alpha-quartz SiO2 (P3221), P–Zr complex (PSi–ZrSi), charge 0, spin 1/2, about C1 symmetry, nucleus: Zr with 5 O at 1.92 to 2.76 Å, part of the defect, 3.15 Å from the atom with the most spin / HSE06 (remark: this charge is never the stable one; the isotropic part is numerically unsure by about 3 MHz; the isotropic part lacks core polarization) / ⁹¹Zr isotropic hyperfine coupling constant: -2.07 MHz
reactant complex of the gas-phase protolysis Ir(acac)(cod) + (CH3)3CNH2 → Ir((CH3)3CNH)(cod) + Hacac, singlet; Hacac: acetylacetone (enol), acac: acetylacetonate, cod: 1,5-cyclooctadiene / PW6B95-D3(BJ)//ωB97X-D3(BJ) (remark: not checked against measurements) / 298 K enthalpy referenced to the isolated reactants: -20.7 kJ/mol
BaSnO3 perovskite, (110)-oriented film under 0% biaxial strain, space group C2/m, pseudocubic setting with a ≤ b / PBEsol (remark: the same calculation in r2SCAN+rVV10 missed its lab check; its symmetry isn't settled; the gap is narrow, which makes responses unsure; r2SCAN+rVV10 missed a lab check of how strain shifts anatase's soft mode) / soft-mode dielectric strength normalised to the sum over all polar phonons (E ∥ a): 0.38 / soft-mode dielectric strength normalised to the sum over all polar phonons (E ∥ b): 0.37
4H-SiC (P63mc), Al on C's site, 4H polytype, hexagonal (h) C site, charge +4, 1 unpaired electron, Al relaxed off the site, like an interstitial beside a vacancy, no free-carrier scattering, 1e20 defects/cm³, 300 K, relaxation-time approximation / PBEsol (partly with r²SCAN force constants) + T-matrix and Boltzmann transport (remark: the same calculation in r2SCAN missed its lab check on dopants that give free carriers; the defect's scattering is probably a little low; leaves out scattering by the defect's spin or reorientation; rough, as its electronic state depends on the k-points; sensitive to a small gap between the defect's levels) / cut-off frequency below which phonon modes account for 50% of the lattice heat conduction: 2.0 THz / MFP below which phonons contribute 50% of the lattice thermal conductivity: 1300 nm